lanthanum zinc oxide La2Zn2O5 (Pnma), La_i by DD-RSH-CAM → ε(+2/+3) − Ev 4.14 eV, Ec − ε(+2/+3) 0.58 eV
strontium molybdenum nitride Sr5Mo2N7 (P-1), H_i by r²SCAN with HSE06 band edges → ε(-1/+1) − Ev 0.94 eV, Ec − ε(-1/+1) 1.15 eV
ferroelectric orthorhombic zirconium dioxide, F_i by r²SCAN with HSE06 band edges → ε(+1/+2) − Ev 0.90 eV, ε(-1/+1) − Ev 1.62 eV, Ec − ε(-1/+1) 3.87 eV
bismuth aluminum oxide Bi2Al4O9 (Pbam), Pb_Bi by DD-RSH-CAM → ε(0/+1) − Ev 1.30 eV, donor ionization energy (0/+1) 3.93 eV, acceptor ionization energy (-1/0) 1.87 eV, Ec − ε(-1/0) 3.36 eV
marcasite-type ruthenium diphosphide (Pnnm), C_P by r²SCAN with HSE06 band edges (remark: further charges may be stable) → ε(-1/+1) − Ev 0.71 eV, Ec − ε(-1/+1) 0.35 eV
Ag2InBS4 (I-4), In vacancy by r²SCAN with HSE06 band edges → ε(-3/-1) − Ev 1.18 eV, Ec − ε(-3/-1) 0.97 eV
YAlO3 (Pnma), Eu on Y's site by HSE06 → ε(0/+1) − Ev 0.04 eV, donor ionization energy (0/+1) 7.39 eV, acceptor ionization energy (-1/0) 4.20 eV, Ec − ε(-1/0) 3.23 eV
Sr2CuGaO3S (P4/nmm), La on Sr's site, site 2c at 0.25 0.25 0.18 by DD-RSH-CAM → ε(0/+1) − Ev 3.07 eV, donor ionization energy (0/+1) 0.02 eV
3C-silicon carbide, (H_i + N_C) complex by r²SCAN → ε(0/+2) − Ev 0.76 eV
AlTaO4 (Pbcn), interstitial Ta by HSE06 (remark: further charges may be stable) → acceptor ionization energy (-1/0) 4.12 eV, Ec − ε(-1/0) 0.84 eV
ordered In0.75Ga0.25N (Cm), Mg_Ga by r²SCAN with HSE06 band edges → acceptor ionization energy (-1/0) 0.06 eV, Ec − ε(-1/0) 0.95 eV
strontium tantalum oxide Sr4Ta2O9 (P63/m), O_i by HSE06 (remark: further charges may be stable) → ε(-2/0) − Ev 2.67 eV, Ec − ε(-2/0) 3.22 eV
arsenic(V) oxide (P41212), V_As, Wyckoff position 4a (0.1, 0.1, 0) by r²SCAN with HSE06 band edges → acceptor ionization energy (-1/0) 2.35 eV, Ec − ε(-1/0) 1.34 eV, ε(-3/-1) − Ev 2.86 eV, Ec − ε(-3/-1) 0.83 eV, ε(-5/-3) − Ev 3.53 eV, Ec − ε(-5/-3) 0.15 eV
BiZn2VO6 (P-1), Bi on Zn's site, site 2i at 0.28 0.91 0.59 by HSE06 (remark: further charges may be stable) → ε(+1/+3) − Ev 0.93 eV, Ec − ε(+1/+3) 3.11 eV
Li4Ca(BO3)2 (Pnnm), N on O's site, site 4g at 0.25 0.86 0 by DD-RSH-CAM → ε(+1/+2) − Ev 0.79 eV, Ec − ε(+1/+2) 8.48 eV, ε(0/+1) − Ev 2.43 eV, donor ionization energy (0/+1) 6.85 eV, acceptor ionization energy (-1/0) 5.24 eV, Ec − ε(-1/0) 4.04 eV
wurtzite aluminum nitride, (N_i + Sc_Al) complex by PBE0 → ε(+1/+2) − Ev 0.93 eV, ε(0/+1) − Ev 2.13 eV, acceptor ionization energy (-1/0) 2.98 eV, ε(-3/-1) − Ev 5.30 eV